Formula & Case & Method & Remark & E_rel with respect to the lowest minimum located for this film [meV per cation] & Size of the vacuum-level shift from one face to the other [eV] \\
\hline
unsupported 5-cation-layer HfO₂ (101) slab cleaved from the tetragonal P42/nmc phase & indexed on a 3.6 × 3.6 × 5.2 Å cell, with 4 × (O replaced by 2 F) on each face per 45 Å² cell & r²SCAN+rVV10 & not checked against measurements; it may have no barrier to the lower form; only metastable & 53 & 0.02 \\